DFT results

compound	symmetry	system	method	remark	result
Mo6SbS8	R-3	r2SCAN structure	PBEsol + Boltzmann transport with a constant relaxation time	the same calculation in r2SCAN missed its lab check on Hall coefficients for a constant mean free path; a component's sign depends on the scattering that is assumed; so anisotropic that a polycrystal's value can lie far from the mean	ordinary RH (B ∥ a, B → 0, 295 K) -1.18 ×10⁻¹⁰ m³/C; normal Hall coefficient at 295 K in a weak magnetic field parallel to c (negative for n-type conduction) -0.960 ×10⁻¹⁰ m³/C; ordinary Hall effect (OHE) coefficient averaged over orientations at 295 K (weak field, negative for electrons) -1.10 ×10⁻¹⁰ m³/C
LaAuAl3	I4mm	r2SCAN structure	r2SCAN + Boltzmann transport with a constant relaxation time	this method missed its lab check on Hall coefficients for a constant mean free path	ordinary RH (B ∥ a, B → 0, 295 K) 1.32 ×10⁻¹⁰ m³/C; normal Hall coefficient at 295 K in a weak magnetic field parallel to c (negative for n-type conduction) 0.611 ×10⁻¹⁰ m³/C; ordinary Hall effect (OHE) coefficient averaged over orientations at 295 K (weak field, negative for electrons) 1.09 ×10⁻¹⁰ m³/C
Lu2CoGa8	P4/mmm	r2SCAN structure	r2SCAN + Boltzmann transport with a constant mean free path	this method missed its lab check; so anisotropic that a polycrystal's value can lie far from the mean	ordinary RH (B ∥ a, B → 0, 295 K) -2.68 ×10⁻¹⁰ m³/C; normal Hall coefficient at 295 K in a weak magnetic field parallel to c (negative for n-type conduction) -3.26 ×10⁻¹⁰ m³/C; ordinary Hall effect (OHE) coefficient averaged over orientations at 295 K (weak field, negative for electrons) -2.87 ×10⁻¹⁰ m³/C
cubic Y3Ni6Al2	Im-3m, cubic	r2SCAN lattice parameters and atomic positions	LAK + Boltzmann transport with a constant relaxation time	the same calculation in r2SCAN missed its lab check on Hall coefficients for a constant mean free path; the mean Hall coefficient's sign depends on the scattering that is assumed	ordinary RH at 295 K (low-field limit, negative if electron-like) -0.645 ×10⁻¹⁰ m³/C